Q: What does r²SCAN give for Sn substituting for Hf (site 2 of 2) in Hf3Ti2N5 [I4/mmm] (1 in 15)?
A: The near-Fermi-level density of states (DOS, window half-width ≈ 0.4 eV) is 0.372 states/eV per atom.